Relaxed structures from a DFT study of a Ge vacancy near the interface of SiO2 on Si0.5Ge0.5(001) strained to Si

They can include metastable forms and reference structures, such as a clean host or a free molecule. Learned potentials proposed many of the starting structures, and made any amorphous part.

A periodic cell (Ge87H12O138Si178, charge +2), relaxed in HSE06:
415
Lattice="10.8886 10.8886 0 -10.8886 10.8886 0 0.5626 0.159 30.5215" pbc="T T T"
O 3.048 8.163 0.047
O -7.953 8.106 0.152
O -2.492 13.558 0.266
O -2.481 2.848 0.408
Si 1.849 7.128 0.475
Si -6.846 9.227 0.622
Si 4.066 9.336 0.621
Si -6.477 15.055 0.593
Si 4.442 15.076 0.625
Si 1.732 17.95 0.588
Si -9.468 11.981 0.651
Si 1.341 12.071 0.677
Si -1.722 19.995 0.722
Si -1.727 9.142 0.814
Si -3.591 12.436 0.751
Si 7.36 12.514 0.786
Si -1.419 14.672 0.84
Si -3.344 18.221 0.756
Si -1.323 3.84 1.029
Si -3.031 7.18 1.224
Si 2.826 5.425 1.85
Ge 0.39 8.54 1.766
Ge -5.158 8.082 1.948
Si 2.837 16.281 1.883
Ge 0.158 19.107 1.942
Ge 5.689 8.22 1.955
Si -7.998 10.774 2.014
Si 2.852 10.858 1.985
Ge -5.176 13.684 2.022
Si -2.552 16.376 2.007
Ge 0.252 2.516 2.125
Si 8.325 10.836 2.094
Ge 0.156 13.51 2.137
Ge 5.778 13.746 2.061
Si -2.592 10.863 2.154
Si -2.078 5.478 2.653
Si 1.518 4.093 3.328
Ge -6.654 6.732 3.341
Ge 4.233 6.773 3.286
Ge -6.69 12.296 3.331
Si -9.372 9.506 3.428
Si -4.038 9.569 3.442
Ge 4.254 12.302 3.377
Si -3.873 15.046 3.449
Si 1.562 14.957 3.385
Ge -1.151 17.681 3.423
Si 1.541 9.575 3.533
Si 6.93 9.565 3.472
Ge 9.681 12.139 3.546
Si -3.785 4.124 3.609
Ge -1.236 12.197 3.562
Ge -0.175 5.419 4.478
Si -7.998 8.145 4.758
Si 2.89 8.121 4.758
Si 2.887 13.644 4.804
Si -8.029 13.683 4.783
Ge -5.323 16.324 4.818
Ge 0.193 16.273 4.834
Si -2.558 19.079 4.791
Ge -5.377 10.934 4.884
Ge 5.531 10.859 4.854
Si 8.321 13.536 4.92
Si -2.568 13.676 4.851
Ge 5.553 16.28 4.868
Ge 0.177 21.666 4.921
Si -2.793 8.375 5.016
Ge 0.137 10.846 4.952
Ge 1.351 6.78 6.022
Si -1.247 4.069 6.196
Si 4.171 4.107 6.207
Si -6.739 9.515 6.206
Si 4.15 9.489 6.221
Ge -9.338 12.267 6.209
Ge -3.93 12.307 6.242
Si -1.217 14.97 6.248
Ge -3.906 17.712 6.21
Ge 1.585 17.671 6.224
Ge -3.942 6.765 6.271
Si -1.268 9.533 6.32
Ge 6.946 12.191 6.29
Ge 1.56 12.272 6.256
Si 4.19 14.944 6.265
Si -1.256 20.36 6.271
Si 2.749 5.427 7.532
Ge 0.151 2.758 7.625
Si -2.568 5.376 7.639
Ge 0.123 8.143 7.629
Ge 5.573 8.197 7.626
Si 2.849 10.835 7.636
Si -8.044 10.863 7.63
Ge -5.332 13.688 7.644
Si -2.579 16.301 7.615
Ge 0.159 19.037 7.635
Ge -5.34 8.248 7.66
Si 8.301 10.814 7.67
Si -2.631 10.913 7.678
Ge 0.151 13.642 7.668
Ge 5.587 13.626 7.662
Si 2.877 16.291 7.665
Si 1.532 4.079 9.024
Ge -1.252 6.759 9.045
Ge 4.124 6.806 8.985
Si 1.504 9.506 9.025
Ge 4.18 12.23 9.031
Ge 9.624 12.25 9.044
Ge -6.707 12.256 9.011
Si -3.912 14.991 9.038
Ge -1.237 17.654 9.036
Si 1.513 20.408 9.028
Si 6.944 9.513 9.066
Si -3.938 9.552 9.064
Ge -1.255 12.265 9.085
Si 1.546 14.959 9.067
Si 6.982 14.956 9.057
Ge 4.201 17.684 9.078
Si 2.872 2.751 10.434
Ge 5.558 5.424 10.416
Si -2.6 8.165 10.408
Si 2.833 8.199 10.445
Si -2.597 19.039 10.407
Ge 0.138 21.736 10.449
Ge 0.15 5.377 10.452
Ge 0.132 10.83 10.458
Ge -5.34 10.908 10.455
Ge 5.56 10.877 10.454
Si 2.88 13.619 10.455
Si 8.298 13.632 10.479
Si -2.609 13.662 10.479
Ge 0.148 16.272 10.457
Ge 5.616 16.295 10.471
Si 2.844 19.105 10.455
Si 4.211 4.077 11.843
Si -1.294 9.482 11.812
Si 9.595 9.487 11.798
Si -6.728 9.578 11.849
Si 4.155 9.565 11.842
Ge -9.333 12.24 11.838
Ge 1.555 12.224 11.85
Ge -3.917 17.685 11.848
Si -1.234 4.066 11.874
Ge -3.887 6.805 11.878
Ge 1.535 6.773 11.855
Ge -3.977 12.298 11.888
Ge 6.911 12.281 11.886
Si -1.236 14.964 11.878
Si 4.22 14.953 11.857
Ge 1.541 17.663 11.855
Ge 0.171 2.721 13.248
Ge 0.062 8.117 13.214
Ge -5.321 8.243 13.192
Ge 5.563 8.236 13.188
Si -2.666 10.801 13.174
Si 8.227 10.795 13.174
Ge 0.164 13.604 13.245
Ge 0.064 19.017 13.204
Si -2.545 5.41 13.289
Si 2.915 5.406 13.256
Si -8.028 10.893 13.317
Si 2.861 10.876 13.321
Si -2.569 16.3 13.275
Si 2.919 16.293 13.254
Ge -5.349 13.692 13.37
Ge 5.549 13.679 13.375
Ge -1.286 12.134 14.504
Ge 9.607 12.134 14.499
Si 1.461 20.337 14.55
Si 1.587 4.062 14.635
Ge 4.258 6.849 14.631
Si 1.459 9.442 14.558
Si 1.587 14.945 14.627
Ge 4.259 17.738 14.627
Si -3.983 9.536 14.656
Si 6.904 9.528 14.651
Si -3.88 15.035 14.736
Si 7.013 15.033 14.733
Ge -1.265 17.672 14.743
Ge -1.255 6.78 14.763
Ge -6.73 12.286 14.823
Ge 4.16 12.276 14.824
Si 0.048 10.722 15.863
Si 8.37 13.545 15.95
Si 0.049 21.611 15.861
Si 2.801 8.17 15.978
Si -2.524 13.546 15.953
Ge 0.24 16.266 16.049
Si 2.8 19.062 15.969
Ge 0.246 5.378 16.07
Ge -5.07 5.716 16.116
Ge 5.817 5.716 16.123
Si -2.644 8.236 16.076
Si 8.242 8.231 16.074
Si 3.005 2.996 16.217
Ge -5.274 10.88 16.167
Ge 5.618 10.873 16.167
Si 3.004 13.879 16.211
O 1.077 0.884 16.577
O 1.076 11.777 16.572
Si -0.813 3.609 17.222
Si -0.815 14.502 17.217
Si 4.227 15.487 17.346
Si 4.227 4.6 17.356
Si 1.825 6.574 17.387
Si -6.909 9.604 17.363
Si 3.986 9.6 17.371
Si 9.427 9.748 17.35
Si -1.461 9.752 17.356
Si -3.58 12.056 17.41
Si 7.313 12.053 17.403
Si 1.82 17.46 17.37
Si 0.796 2.006 17.713
O 2.286 2.66 17.701
Si 0.794 12.897 17.711
O 2.285 13.55 17.698
Ge -3.948 7.182 17.781
Ge 6.944 7.177 17.788
O 3.064 5.634 17.898
O -2.478 10.935 17.889
O 8.415 10.934 17.886
O 3.06 16.52 17.881
H -7.826 10.568 18.029
H 3.071 10.566 18.035
H -1.251 4.019 18.567
O -5.874 14.855 18.627
H -1.25 14.921 18.559
O 5.014 14.857 18.619
O 1.098 7.203 18.695
O -0.902 8.947 18.667
O -4.084 12.903 18.706
O 6.806 12.905 18.695
O 1.091 18.081 18.68
O -0.904 19.829 18.661
Si -5.549 8.56 18.903
Si 5.344 8.555 18.912
O 0.32 1.23 19.045
O 0.317 12.116 19.04
O -3.345 4.475 19.408
Si -0.254 7.67 19.434
Si -4.568 14.289 19.384
Si 6.321 14.291 19.373
O -3.343 15.359 19.417
Si -0.255 18.552 19.427
O -1.291 6.413 19.466
O -1.294 17.299 19.478
Si -2.867 6.019 19.656
O 5.952 9.845 19.743
O -4.945 9.851 19.735
Si -2.869 16.902 19.672
O -6.121 7.535 20.051
O 4.776 7.529 20.063
Si 0.052 1.251 20.634
Si 0.048 12.14 20.629
O 0.16 8.158 20.915
O -5.036 13.995 20.883
O 5.852 13.99 20.87
O 0.173 19.042 20.903
O -1.536 12.084 21.007
O 9.356 12.085 21.009
O 0.699 2.612 21.174
O -3.129 6.313 21.241
Si -5.226 10.411 21.235
Si 5.666 10.408 21.24
O -10.166 10.787 21.233
O 0.72 10.79 21.235
O 0.69 13.506 21.163
O -6.22 11.676 21.294
O 4.67 11.672 21.291
O -3.131 17.186 21.26
O 3.275 13.849 21.528
O -7.611 13.854 21.553
Si -6.3 7.677 21.66
Si 4.593 7.674 21.671
Si 4.733 13.224 21.739
O -3.823 10.896 21.844
Si -6.153 13.226 21.753
O 1.617 4.972 21.913
Si 0.064 9.454 21.876
O 7.066 10.9 21.85
O 1.627 15.86 21.898
Si 0.066 20.336 21.864
O 3.072 7.269 22.024
O 3.066 18.166 22.013
Si 1.799 3.354 22.081
O -5.927 9.204 22.064
O 4.965 9.202 22.072
O -1.509 9.733 22.148
O 9.378 9.72 22.123
Si 8.621 11.149 22.12
Si -2.273 11.157 22.123
Si 1.8 14.241 22.065
O -5.335 6.687 22.482
O 5.555 6.687 22.503
Si -3.847 6.106 22.683
Si -3.845 16.997 22.706
Si 2.349 6.077 22.838
Si 2.35 16.968 22.824
O -3.891 4.551 23.144
O -3.899 15.448 23.189
O 0.811 9.167 23.27
O -5.637 13.394 23.279
O 5.239 13.405 23.266
O 0.806 20.05 23.259
O 1.514 2.84 23.584
O 3.472 5.241 23.649
O 8.776 11.845 23.562
O -2.135 11.871 23.559
O 1.52 13.729 23.567
O 3.491 16.154 23.632
O 1.352 6.7 23.936
O -3.137 6.943 23.874
O 1.338 17.577 23.916
O -3.129 17.849 23.885
Si -4.676 14.377 24.132
Si 6.223 14.381 24.101
H 1.916 3.285 24.331
H 1.975 14.137 24.307
Si 0.687 8.076 24.446
Si 0.694 18.959 24.436
O -0.842 7.767 24.769
O -0.834 18.672 24.792
O 7.236 13.453 24.947
Si -2.767 12.107 25.014
Si 8.133 12.111 25.007
O -3.661 13.454 24.985
Si 3.933 5.144 25.179
Si -2.269 7.215 25.206
O -5.58 15.201 25.195
O 5.348 15.225 25.171
Si 3.942 16.004 25.16
Si -2.263 18.116 25.221
O -3.66 10.807 25.434
O 7.246 10.816 25.449
O 1.435 19.511 25.741
O 4.144 6.616 25.795
O 1.392 8.633 25.772
O 2.759 15.098 25.815
O 2.723 4.347 25.918
O 4.088 17.444 25.861
O -2.109 5.821 26.035
O -1.533 12.329 26.041
O 9.355 12.364 26.037
O -2.101 16.71 26.029
O -2.913 8.356 26.169
O 7.98 8.362 26.194
O -5.424 8.839 26.207
O 5.483 8.887 26.285
Si -3.975 9.552 26.41
H -8.027 10.622 26.364
H 2.812 10.624 26.436
Si 6.945 9.58 26.454
O 0.8 2.702 26.68
O 0.829 13.518 26.715
Si -6.308 7.673 26.92
Si 4.596 7.683 26.92
Si -8.706 9.442 26.906
Si 2.155 9.418 26.95
Si 2.094 14.435 27.123
Si -0.693 2.254 27.161
Si 2.07 3.568 27.167
Si -0.681 13.102 27.164
O -1.481 3.63 27.542
Si -1.847 5.216 27.509
O 3.276 8.386 27.548
O -1.449 14.497 27.506
Si -1.848 16.077 27.493
O -7.603 8.416 27.55
O -7.679 13.498 27.786
O 3.228 13.538 27.837
O -3.929 10.166 27.92
O -5.5 15.033 27.925
O 5.405 15.088 27.948
O 5.451 6.833 28.018
O -5.426 6.881 28.039
O 7.021 10.225 27.953
O 1.095 20.823 28.007
O 1.083 9.873 28.091
O 1.673 15.63 28.113
O -0.593 6.041 28.162
O -0.636 16.923 28.193
O 1.643 4.63 28.302
O -5.454 12.338 28.309
O 5.486 12.401 28.275
O -3.213 16.257 28.337
O -0.487 1.195 28.386
O -3.193 5.456 28.377
O -0.507 12.032 28.395
Si -6.257 13.721 28.509
Si 4.665 13.765 28.528
Si -4.785 5.511 28.614
Si -4.798 16.346 28.584
Si 11.045 10.738 29.039
Si -4.666 11.104 29.002
Si 6.3 11.209 29.01
Si 0.63 5.577 29.113
Si 0.131 10.707 29.085
Si 0.638 16.415 29.056
O 1.527 6.794 29.713
O -0.988 9.702 29.741
O 9.925 9.736 29.664
O -5.699 10.178 29.845
O 1.476 17.591 29.784
O 5.266 10.324 29.896
O 7.391 11.949 29.947
H -3.097 18.143 29.856
O -3.571 11.775 29.98
H 2.5 13.049 30.145
O -6.475 14.074 30.081
O 4.469 14.073 30.115
O 0.053 15.379 30.139
H -8.302 13.005 30.167
O -5.078 16.284 30.191
O 5.816 16.327 30.219
O -0.027 4.775 30.337
H -2.52 6.636 30.439
O -9.891 11.127 30.364
O 0.959 11.12 30.428

A periodic cell (Ge87H12O138Si178, charge +1, net moment 1 μB), relaxed in HSE06:
415
Lattice="10.8886 10.8886 0 -10.8886 10.8886 0 0.5626 0.159 30.5215" pbc="T T T"
O 2.99 8.198 0.088
O -7.961 8.109 0.157
O -2.49 13.55 0.273
O -2.482 2.851 0.415
Si 1.802 7.141 0.526
Si -6.85 9.227 0.632
Si 4.029 9.36 0.632
Si -6.463 15.042 0.611
Si 4.458 15.079 0.631
Si 1.729 17.949 0.598
Si -9.475 11.993 0.664
Si 1.355 12.124 0.695
Si -1.73 19.997 0.734
Si -1.641 9.105 0.844
Si -3.571 12.412 0.765
Si 7.354 12.522 0.799
Si -3.36 18.228 0.768
Si -1.425 14.669 0.853
Si -1.333 3.854 1.042
Si -3.034 7.197 1.211
Si 2.838 5.423 1.835
Ge -5.162 8.075 1.946
Si 2.835 16.274 1.886
Ge 0.153 19.107 1.949
Ge 5.664 8.229 1.956
Ge 0.281 8.257 1.959
Si -8.002 10.779 2.018
Si 2.858 10.898 2
Ge -5.159 13.666 2.028
Si -2.563 16.378 2.009
Ge 0.244 2.527 2.137
Si -2.557 10.83 2.148
Si 8.319 10.84 2.104
Ge 5.79 13.765 2.08
Ge 0.138 13.513 2.166
Si -2.083 5.505 2.662
Si 1.525 4.106 3.324
Ge 4.219 6.777 3.295
Ge -6.689 12.296 3.338
Ge 4.231 17.62 3.342
Si -9.375 9.508 3.432
Si -4.033 9.566 3.432
Ge 4.261 12.323 3.363
Si 1.557 14.959 3.395
Ge -1.159 17.68 3.428
Si 1.555 9.572 3.451
Si 6.916 9.567 3.473
Si -3.874 15.041 3.457
Si -3.773 4.138 3.61
Ge 9.675 12.145 3.553
Ge -1.244 12.183 3.58
Ge -0.183 5.425 4.471
Si 2.868 8.152 4.745
Si 2.856 2.798 4.781
Si -8.002 8.144 4.76
Si 2.894 13.647 4.806
Ge -5.329 16.327 4.815
Ge 0.189 16.277 4.84
Si -2.568 19.082 4.791
Ge 0.17 10.82 4.919
Ge -5.371 10.925 4.881
Ge 5.521 10.87 4.851
Si 8.316 13.54 4.929
Si -2.569 13.672 4.857
Ge 5.554 16.281 4.869
Ge 0.173 21.669 4.923
Si -2.795 8.378 5.015
Ge 1.351 6.785 6.003
Si -1.239 4.069 6.19
Si 4.17 4.108 6.207
Si -6.738 9.513 6.206
Si 4.145 9.488 6.214
Ge -9.338 12.268 6.21
Ge -3.934 12.305 6.245
Ge 1.56 12.264 6.241
Ge -3.91 17.709 6.21
Ge 1.58 17.674 6.228
Ge -3.941 6.766 6.272
Si -1.25 9.536 6.303
Ge 6.942 12.188 6.289
Si 4.189 14.95 6.268
Si -1.218 14.968 6.252
Si -1.262 20.362 6.271
Si 2.741 5.432 7.521
Ge 0.149 2.757 7.625
Si -2.564 5.373 7.634
Ge 0.126 8.14 7.62
Ge 5.57 8.201 7.621
Si 2.849 10.837 7.631
Si -8.045 10.861 7.628
Ge -5.336 13.686 7.642
Si -2.581 16.301 7.615
Ge 0.154 19.04 7.636
Ge -5.339 8.245 7.658
Si 8.296 10.815 7.672
Si -2.622 10.906 7.666
Ge 0.157 13.636 7.66
Ge 5.586 13.628 7.662
Si 2.875 16.294 7.668
Si 1.533 4.08 9.019
Ge -1.25 6.761 9.039
Ge 4.119 6.807 8.977
Si 1.503 9.506 9.018
Ge 4.178 12.231 9.028
Ge 9.624 12.249 9.043
Ge -6.709 12.256 9.011
Si -3.915 14.989 9.036
Ge -1.24 17.654 9.036
Si 1.511 20.41 9.028
Si 6.942 9.511 9.065
Si -3.934 9.552 9.058
Ge -1.254 12.264 9.079
Si 1.545 14.957 9.064
Si 6.983 14.958 9.054
Ge 4.199 17.688 9.079
Si 2.87 2.752 10.431
Ge 0.149 5.377 10.447
Ge 5.553 5.425 10.41
Si 8.289 8.15 10.408
Si -2.598 8.164 10.404
Si 2.831 8.2 10.44
Ge -5.338 10.906 10.45
Ge 0.135 21.736 10.449
Ge 0.131 10.829 10.453
Ge 5.557 10.878 10.451
Si 2.879 13.619 10.453
Si 8.297 13.633 10.477
Si -2.609 13.66 10.475
Ge 0.146 16.27 10.455
Ge 5.615 16.295 10.468
Si 2.842 19.106 10.456
Si 4.21 4.077 11.841
Si -1.295 9.482 11.809
Si 9.593 9.486 11.798
Si -6.728 9.58 11.846
Si 4.152 9.565 11.839
Ge -9.335 12.241 11.837
Ge 1.553 12.223 11.846
Ge -3.921 17.684 11.846
Si -1.234 4.068 11.871
Ge -3.887 6.806 11.874
Ge 1.534 6.772 11.851
Ge -3.977 12.296 11.885
Ge 6.91 12.28 11.884
Si -1.239 14.963 11.875
Si 4.219 14.954 11.855
Ge 1.538 17.663 11.853
Ge 0.169 2.722 13.247
Ge 0.061 8.117 13.21
Ge -5.322 8.243 13.189
Ge 5.561 8.236 13.186
Si -2.667 10.8 13.172
Si 8.226 10.795 13.175
Ge 0.163 13.603 13.242
Ge 0.061 19.016 13.203
Si -2.546 5.411 13.286
Si 2.913 5.406 13.254
Si -8.029 10.893 13.315
Si 2.859 10.876 13.319
Si -2.572 16.299 13.273
Si 2.916 16.292 13.251
Ge -5.35 13.691 13.366
Ge 5.548 13.678 13.372
Ge -1.287 12.134 14.502
Ge 9.606 12.135 14.499
Si 1.458 20.338 14.547
Si 1.586 4.062 14.634
Ge 4.256 6.849 14.629
Si 1.458 9.442 14.556
Si 6.902 9.527 14.65
Si 1.585 14.945 14.624
Ge 4.257 17.739 14.623
Si -3.985 9.535 14.654
Si -3.882 15.034 14.733
Si 7.012 15.033 14.73
Ge -1.268 17.671 14.741
Ge -1.256 6.78 14.76
Ge -6.732 12.286 14.822
Ge 4.158 12.276 14.821
Si 0.046 10.722 15.861
Si 8.368 13.545 15.949
Si 0.047 21.61 15.861
Si 2.799 8.17 15.978
Si -2.527 13.544 15.951
Ge 0.237 16.265 16.047
Si 2.795 19.06 15.965
Ge 0.245 5.378 16.068
Ge -5.072 5.716 16.113
Ge 5.814 5.715 16.12
Si -2.645 8.236 16.074
Si 8.238 8.23 16.074
Si 3.003 2.996 16.215
Ge -5.277 10.879 16.166
Ge 5.616 10.874 16.165
Si 3.002 13.88 16.207
O 1.074 0.878 16.586
O 1.074 11.774 16.575
Si -0.815 3.609 17.221
Si -0.818 14.501 17.215
Si 9.423 9.746 17.348
Si 4.224 15.488 17.342
Si 4.225 4.6 17.354
Si 1.823 6.574 17.386
Si -6.911 9.598 17.36
Si 3.985 9.6 17.369
Si -1.463 9.751 17.354
Si -3.582 12.054 17.409
Si 7.311 12.054 17.402
Si 1.816 17.459 17.367
Si 0.793 2.006 17.715
O 2.284 2.659 17.702
Si 0.793 12.899 17.709
O 2.284 13.552 17.696
Ge -3.95 7.18 17.778
Ge 6.939 7.175 17.789
O 3.063 5.633 17.899
O -2.479 10.934 17.891
O 8.413 10.934 17.886
O 3.058 16.52 17.88
H -7.826 10.56 18.033
H 3.072 10.565 18.038
H -1.251 4.018 18.567
O -5.876 14.855 18.626
H -1.252 14.919 18.558
O 5.011 14.857 18.616
O 1.097 7.202 18.696
O -0.903 8.947 18.666
O -4.086 12.902 18.706
O 6.803 12.903 18.696
O 1.086 18.078 18.678
O -0.908 19.829 18.661
Si -5.554 8.553 18.899
Si 5.34 8.554 18.912
O 0.321 12.122 19.042
O 0.319 1.239 19.052
O -3.348 4.474 19.408
Si -0.256 7.669 19.433
Si -4.571 14.289 19.383
Si 6.317 14.291 19.371
O -3.346 15.359 19.422
Si -0.258 18.552 19.426
O -1.293 6.412 19.465
O -1.298 17.3 19.483
Si -2.87 6.018 19.654
O -4.957 9.849 19.729
O 5.951 9.841 19.746
Si -2.874 16.903 19.675
O -6.119 7.528 20.054
O 4.765 7.532 20.064
Si 0.049 1.253 20.64
Si 0.046 12.139 20.63
O 0.156 8.156 20.915
O -5.043 13.993 20.881
O 5.848 13.993 20.869
O 0.175 19.044 20.901
O -1.54 12.082 20.998
O 9.352 12.082 21.015
O 0.69 2.614 21.189
O -3.13 6.311 21.24
Si -5.235 10.409 21.229
Si 5.665 10.405 21.243
O -10.167 10.788 21.235
O 0.716 10.787 21.233
O 0.687 13.502 21.175
O -6.229 11.675 21.292
O 4.672 11.671 21.293
O -3.134 17.186 21.265
O 3.272 13.844 21.534
O -7.619 13.853 21.552
Si -6.299 7.673 21.662
Si 4.586 7.674 21.673
Si 4.733 13.224 21.741
O -3.829 10.893 21.828
Si -6.16 13.225 21.751
O 1.615 4.974 21.919
Si 0.059 9.452 21.875
O 7.066 10.893 21.855
O 1.625 15.855 21.907
Si 0.068 20.335 21.865
O 3.065 7.27 22.029
O 3.069 18.157 22.016
Si 1.795 3.356 22.09
O -5.933 9.203 22.061
O 4.96 9.202 22.074
O -1.516 9.732 22.142
O 9.38 9.717 22.127
Si 8.62 11.144 22.127
Si -2.28 11.155 22.113
Si 1.798 14.237 22.075
O -5.329 6.691 22.491
O 5.548 6.685 22.5
Si -3.841 6.107 22.686
Si -3.853 16.996 22.71
Si 2.342 6.08 22.846
Si 2.352 16.962 22.832
O -3.889 4.551 23.145
O -3.909 15.447 23.19
O 0.804 9.171 23.269
O -5.647 13.394 23.276
O 5.243 13.406 23.267
O 0.813 20.047 23.257
O -2.151 11.874 23.544
O 1.517 2.845 23.594
O 8.774 11.839 23.569
O 1.523 13.724 23.578
O 3.491 16.146 23.638
O 3.463 5.248 23.661
O 1.338 6.703 23.935
O -3.121 6.941 23.872
O 1.343 17.577 23.923
O -3.143 17.848 23.891
Si -4.687 14.375 24.133
Si 6.226 14.381 24.104
H 1.913 3.294 24.342
H 1.975 14.132 24.32
Si 0.691 18.959 24.437
Si 0.688 8.085 24.453
O -0.841 7.786 24.788
O -0.841 18.669 24.77
O 7.239 13.452 24.947
Si -2.769 12.109 25.007
Si 8.135 12.11 25.016
O -3.672 13.45 24.981
Si 3.928 5.147 25.191
Si -2.265 7.217 25.214
O -5.589 15.197 25.197
O 5.351 15.225 25.172
Si 3.943 16.001 25.168
Si -2.265 18.118 25.222
O -3.653 10.806 25.436
O 7.248 10.817 25.461
O 1.419 19.512 25.747
O 4.151 6.617 25.805
O 1.414 8.641 25.765
O 2.764 15.096 25.828
O 2.717 4.353 25.929
O 4.088 17.448 25.855
O -2.1 5.821 26.035
O -1.521 12.348 26.005
O 9.361 12.367 26.038
O -2.096 16.713 26.028
O -2.924 8.351 26.172
O 7.991 8.367 26.197
O -5.429 8.846 26.205
O 5.492 8.882 26.298
Si -3.977 9.554 26.416
H -8.038 10.62 26.363
H 2.844 10.62 26.428
Si 6.951 9.581 26.469
O 0.803 2.703 26.691
O 0.835 13.517 26.724
Si -6.31 7.676 26.918
Si 4.601 7.681 26.936
Si -8.716 9.441 26.912
Si 2.169 9.427 26.952
Si 2.099 14.431 27.14
Si -0.691 2.256 27.169
Si 2.07 3.573 27.184
Si -0.683 13.1 27.154
O -1.483 3.631 27.542
Si -1.842 5.219 27.515
O -7.609 8.414 27.546
O -1.45 14.497 27.494
Si -1.844 16.076 27.493
O 3.281 8.388 27.555
O -7.674 13.502 27.793
O -3.933 10.164 27.924
O 3.236 13.536 27.851
O -5.494 15.028 27.931
O 5.406 15.091 27.942
O 5.453 6.827 28.031
O -5.426 6.883 28.031
O 7.03 10.224 27.965
O 1.09 20.824 28.014
O 1.092 9.896 28.072
O 1.678 15.627 28.126
O -0.59 6.042 28.165
O -0.629 16.918 28.19
O 1.64 4.633 28.315
O -5.454 12.332 28.311
O 5.496 12.396 28.264
O -3.209 16.259 28.334
O -0.492 1.194 28.39
O -3.195 5.459 28.37
O -0.545 12.015 28.364
Si -6.251 13.718 28.519
Si 4.68 13.761 28.53
Si -4.786 5.513 28.612
Si -4.792 16.339 28.596
Si 11.042 10.74 29.05
Si -4.667 11.101 29.013
Si 6.295 11.204 29.022
Si 0.631 5.588 29.13
Si 0.15 10.73 29.084
Si 0.637 16.41 29.067
O 1.525 6.801 29.723
O 9.924 9.739 29.675
O -0.926 9.71 29.772
O -5.704 10.175 29.85
O 1.471 17.59 29.791
O 5.253 10.314 29.888
H -3.098 18.149 29.864
O -3.573 11.771 29.988
O 7.377 11.95 29.964
O -6.464 14.064 30.09
O 4.517 14.063 30.118
O 0.044 15.378 30.146
H -8.309 13.021 30.182
H 2.528 13.193 30.249
O -5.059 16.268 30.202
O 5.81 16.338 30.214
O -0.038 4.774 30.339
O -9.887 11.136 30.366
O 1 11.242 30.356
H -2.562 6.607 30.454
